Si(111) capped by a monolayer of F, one on each topmost Si, etch step (*Si)3SiF + FNO(g) → (*Si)2SiF2 + *Si(NO) (FNO breaking the Si-Si back bond), 1.15 nm^2 surface supercell by r2SCAN+rVV10 (remark: not checked against measurements) -> reactant adsorption energy before reaction (negative means binding) -0.37 eV
α-cristobalite SiO2(101) with 4.9 single silanols per nm², reaction Al-O-H* + Hf(NMe2)4 → Al-O-Hf(NMe2)3* + HNMe2 (next cycle's ligand exchange; following O-H* + AlMe3 → O-AlMe2* + CH4 and then O-AlMe2* + H2O → O-AlMe(OH)* + CH4 and then O-AlMe(OH)* + H2O → O-Al(OH)2* + CH4; the grafted Al is bonded to one O and one OH of the surface), 1.63 nm² cell by ωB97M-V//r2SCAN+rVV10 (remark: not checked against measurements) -> reactant adsorption energy (negative if bound) -2.15 eV, reaction energy at the most stable site found, from separated reactants to separated products -1.72 eV